{"formula": "Li2C2O4·8H2O", "sg": "P-1", "xc": "r²SCAN+rVV10", "calculated energy gap [eV]": 3.95}